At the r2SCAN level, amorphous Zr58N34Pd8 (remark: a learned potential made the glass; some cells are partly ordered) shows a density of 6.85 g/cm³.
At the r²SCAN+rVV10 level, tantalum lanthanum aluminum oxide glass (La/(Ta+La+Al) = 0.14, Al/(Ta+La+Al) = 0.07) (remark: a learned potential made the glass) shows a density of 7.102 g/cm³, a Young's modulus of 84.546 GPa, a mean coordination of the cations of 5.739, a mean bond length of 2.046 Å and a formation energy of -3.136 eV/atom.